Computed values

* Al3BAs3Sb in No. 156, on the lattice of Al3BP3Sb: DFT-r2SCAN average DOS within approximately ±0.2 eV of the Fermi level 0.105 states/eV per atom
* SrNiGe (strontium nickel germanide) in No. 129: rSCAN average DOS within approximately ±0.2 eV of the Fermi level 0.763 states/eV per atom
* La2Pt in I4/mcm, on the lattice of La2Ni: DFT-PBEsol average DOS within approximately ±0.2 eV of the Fermi level 1.052 states/eV per atom, Drude ħω_p (rms average over x, y and z) 3.715 eV, ωp (basal plane) 3.363 eV, free-carrier plasma energy in the c direction 4.336 eV, mean ρ0 × λ over crystal directions 14.14 10⁻¹⁶ Ω m², ρλ perpendicular to the c-axis 16.16 10⁻¹⁶ Ω m²
* ScTiSnN (scandium titanium tin nitride) in No. 187: DFT (LDA) average DOS within approximately ±0.2 eV of the Fermi level 0.512 states/eV per atom
* intermetallic BaAuCu in No. 187: DFT (LDA) average DOS within approximately ±0.2 eV of the Fermi level 0.421 states/eV per atom, avg. Fermi velocity vF 5.334 10⁵ m/s
* HfTaN2 (hafnium tantalum nitride) in No. 164: DFT-r2SCAN average DOS within approximately ±0.2 eV of the Fermi level 0.405 states/eV per atom, avg. Fermi velocity vF 4.858 10⁵ m/s
* TiRuCN in No. 25: AM05 average DOS within approximately ±0.2 eV of the Fermi level 0.566 states/eV per atom, avg. Fermi velocity vF 2.241 10⁵ m/s
* intermetallic BaCu2Al in No. 166: r2SCAN+D3(BJ) average DOS within approximately ±0.2 eV of the Fermi level 0.480 states/eV per atom, avg. Fermi velocity vF 6.019 10⁵ m/s
* Hf2ZrVN2 in Pm, on the lattice of Hf2TiVN2: DFT-r2SCAN average DOS within approximately ±0.2 eV of the Fermi level 0.387 states/eV per atom, Drude ħω_p (rms average over x, y and z) 3.186 eV, mean ρ0 × λ over crystal directions 18.71 10⁻¹⁶ Ω m²
* Heusler Co2MnGa in Fm-3m, +2% biaxial strain in the (111) plane: DFT-PBEsol average DOS within approximately ±0.2 eV of the Fermi level 0.600 states/eV per atom, avg. Fermi velocity vF 1.867 10⁵ m/s, spin polarization around the Fermi energy 69.66 %, maximum site-projected spin moment 2.688 Bohr magnetons, energy relative to the unstrained structure 13.04 meV per atom, average of the two in-plane principal stresses (tension taken as positive) 8.941 GPa; vs experiment: unstrained Co2MnGa (L21, Fm-3m): ordered moment 3 μB (for Mn)
* intermetallic Zr2VFe3 in No. 166, at 16 GPa: DFT (LDA) (remark: doubtful: it relaxed to a cell whose proportions differ from the given one's by over 8%) average DOS within approximately ±0.2 eV of the Fermi level 1.038 states/eV per atom, spin polarization around the Fermi energy -6.81 %, maximum site-projected spin moment 0.127 Bohr magnetons
* intermetallic BaSrPdGa in No. 160, at 6 GPa: vdW-DF2 average DOS within approximately ±0.2 eV of the Fermi level 0.803 states/eV per atom, avg. Fermi velocity vF 2.939 10⁵ m/s